orthorhombic ScSbS₃ (space group Pnma, orthorhombic)
functional: r2SCANh
formation energy: -1.2 eV/atom

trigonal NiCrAs₂ (space group P3̄m1, trigonal)
functional: DFT (r2SCAN)
bulk modulus K: 110 GPa

monoclinic hafnium trisulfide (HfS₃) (space group P2₁/m, monoclinic)
functional: HSE06+D3
calculated electronic band gap: 1.9 eV
experiment: optical gap = 2.8 eV (ZrSe3 type, optical absorption)

hexagonal HgNbHf₂B₄ (space group P6̄m2, hexagonal)
functional: DFT (r2SCAN)
formation energy: -0.8 eV/atom